Computed values

LaSc5Zn4 [P4/mmm] by r2SCAN meta-GGA -> Fermi-level density of states 0.89 per eV per atom
AlFeRuV [F-43m] by r2SCAN meta-GGA -> Fermi-level density of states 0.061 per eV per atom
CaCu3Pd2 [P6/mmm] by r2SCAN meta-GGA -> Fermi-level density of states 0.30 per eV per atom
CaGaIn [C2/m] by r2SCAN meta-GGA -> Fermi-level density of states 0.37 per eV per atom
CoHf5Zn4 [P4/mmm] by r2SCAN meta-GGA -> Fermi-level density of states 0.62 per eV per atom
RhSc4Zn3 [Pmmm] by r2SCAN meta-GGA -> Fermi-level density of states 0.68 per eV per atom
AuBiCa [P6_3mc] by r2SCAN+rVV10 -> Fermi-level density of states 0.046 per eV per atom
CaY2Pd3Al3 [Amm2] by r2SCAN meta-GGA -> Fermi-level density of states 0.58 per eV per atom
Mg8NiPt2 [C2/m] by r2SCAN meta-GGA -> Fermi-level density of states 0.36 per eV per atom
N3YZr2 [P-3m1] by r2SCAN meta-GGA -> Fermi-level density of states 0.26 per eV per atom
TiNb6Pt [Amm2] by r2SCAN meta-GGA -> Fermi-level density of states 0.96 per eV per atom
Co5Ga [C2/m] by r2SCAN meta-GGA -> Fermi-level density of states 0.74 per eV per atom
Rh2Zr [C2/m] by r2SCAN meta-GGA -> Fermi-level density of states 0.74 per eV per atom
MoW2 [Fmmm] by r2SCAN meta-GGA -> Fermi-level density of states 0.42 per eV per atom
BCoNZr [P4/nmm] by r2SCAN meta-GGA -> Fermi-level density of states 0.57 per eV per atom
ordered W0.5Mo0.5Cr [Fm-3m] by r2SCAN meta-GGA -> Fermi-level density of states 0.48 per eV per atom
B2CoNb2 [Immm] by r2SCAN meta-GGA -> Fermi-level density of states 0.45 per eV per atom
Ag5Mg [R32] by r2SCAN meta-GGA -> Fermi-level density of states 0.28 per eV per atom
HfNb3 [Immm] by r2SCAN meta-GGA -> Fermi-level density of states 1.42 per eV per atom
Ga2La2OSc2 [I4/mmm] by r2SCAN meta-GGA -> Fermi-level density of states 0.33 per eV per atom
barium tritelluride (BaTe3) [Pmma] by r2SCAN+rVV10 -> Fermi-level density of states 0.13 per eV per atom
Cu4Ti2Zn [Immm] by r2SCAN meta-GGA -> Fermi-level density of states 0.56 per eV per atom
C2CrLa2 [P4_2/mnm] by r2SCAN meta-GGA -> Fermi-level density of states 0.26 per eV per atom
AlMgPt2 [Fm-3m] by r2SCAN meta-GGA -> Fermi-level density of states 0.37 per eV per atom